First-principles data

| crystal | system | functional | remark | Bader charge of the reacting W atom at the transition state [e] | Bader charge of the reacting C atom at the transition state [e] |
|---|---|---|---|---|---|
| Re(0001) clean surface | reaction W(CO)6 → W(CO)5* + CO* (dissociative adsorption), 1.05 nm² cell | r2SCAN+rVV10 | the saddle may be that of another motion | 1.52 | 0.22 |